HfIrCuIn (F-43m) by HSE (remark: doubtful: it includes the strain energy of another functional's geometry) → formation enthalpy -0.6 eV/atom
K2AuCuSe2 (C2/m) by SG4 → formation enthalpy -0.6 eV/atom
Sr2ScPt4Ga3 (P-4m2) by mBEEF (remark: doubtful: it includes the strain energy of another functional's geometry) → formation enthalpy -1.0 eV/atom
B2 lead selenide by RPA@r2SCAN → formation enthalpy -0.4 eV/atom [experiment: PbSe (Fm-3m): formation enthalpy -99.997 kJ/mol]
C2H6N4S2 (2,5-dithiobiurea) (P21/c) by r2SCAN+D3(BJ) → formation enthalpy 0.0 eV/atom
In2Al3NP4 (R3m) by r²SCAN → formation enthalpy -0.5 eV/atom
In3B2AsSb4 (Imm2) by rev-vdW-DF2 (remark: doubtful: it includes the strain energy of another functional's geometry) → formation enthalpy 0.3 eV/atom
Pd6Ge2Si (P-62m) by AM05 (remark: doubtful: it includes the strain energy of another functional's geometry) → formation enthalpy -0.7 eV/atom
Th4N2Sb2SO (C222) by LAK → formation enthalpy -2.0 eV/atom
Sn3Ge2Pb7 (P3m1) by r²SCAN → formation enthalpy 0.2 eV/atom
IrAl2 (Fm-3m) by r²SCAN → formation enthalpy -0.8 eV/atom
LiAuAl2Se4 (I-42m) by LDA (remark: doubtful: it includes the strain energy of another functional's geometry) → formation enthalpy -0.7 eV/atom
HfZr3Se6Te2 (P3m1) by rev-vdW-DF2 → formation enthalpy -1.2 eV/atom
Hf4Ag3PdCu4 (Cmmm) by rev-vdW-DF2 (remark: doubtful: it includes the strain energy of another functional's geometry) → formation enthalpy -0.2 eV/atom
Sc2PdSi2 (C2/m) by r²SCAN → formation enthalpy -1.0 eV/atom
InGaNAs (Pmm2) by r²SCAN → formation enthalpy -0.1 eV/atom
Zr3TiO8 (Cmmm) by WC (remark: doubtful: it includes the strain energy of another functional's geometry) → formation enthalpy -3.4 eV/atom
HfTi2Pd4Sb4 (Ama2) by GGA-PBEsol → formation enthalpy -0.6 eV/atom
KCuSe (P4/nmm) by MACE-MPA-0 (machine-learned potential) → formation enthalpy -0.6 eV/atom
CuCd2AlTe4 (I-42m) by GAM → formation enthalpy -0.2 eV/atom
AuSi4 (Ccce) by GGA-PBEsol → formation enthalpy 0.2 eV/atom
Ca2TiSnO6 (Fm-3m) by SevenNet-0 (machine-learned potential) → formation enthalpy -2.6 eV/atom
C3H9ISn (P21/m) by SG4 (remark: doubtful: it includes the strain energy of another functional's geometry) → formation enthalpy -0.1 eV/atom
Ga4AsBi3 (R3m) by HSE (remark: doubtful: it includes the strain energy of another functional's geometry) → formation enthalpy -0.1 eV/atom